Computed values

PBEsol predicts that a (001)-oriented Ga<sub>2</sub>In<sub>2</sub>IrSr surface (Pmma, orthorhombic) (slab thickness = 7.3 Å) (remark: doubtful) has a density of states within about 0.2 eV of the Fermi level of 0.826 states/eV per atom.